compound & symmetry & system & functional & remark & result \\
\hline
amorphous In2O3 & - & O atom (bonded to 4 In; to 3 In without the defect; 2.47 Å from the defect) at interstitial H (charge -1; as H on metal; nearest metals In at 1.8 Å, In at 2.0 Å, In at 2.5 Å, In at 3.3 Å and In at 3.7 Å) & LAK on r2SCAN geometries & such values missed their lab check; a learned potential made the glass; usually not the lowest form at this charge & ¹⁷O quadrupolar coupling constant C_Q -1.50 MHz \\
gaseous PdBr⁺ & - & triplet, cation of: palladium monobromide & ωB97M-V//ωB97X-D3(BJ) & the singlet is spin-contaminated, so the true gap is probably about twice this & E(singlet) − E(triplet) 0.10 eV \\
Hf3As2 & Pnma & r2SCAN structure, axes b < c < a & GGA-PBEsol & - & specific Sharvin conductance, (111) plane 0.236 ×10¹⁵ S/m² \\
a 3-atom Ag cluster on bare α-Al2O3(0001) & - & unreacted with the surface & r2SCAN+rVV10 & this method missed its lab check; the flat form isn't level & energy of the heaped or upright form less the flat-lying form 0.20 eV \\